1. AlZnGd (P6<sub>3</sub>/mmc, no. 194): r2SCAN+rVV10 bulk modulus 75 GPa
2. (221)-oriented L12 Ni<sub>3</sub>Ge surface: r2SCAN surface energy σ 2.04 J/m2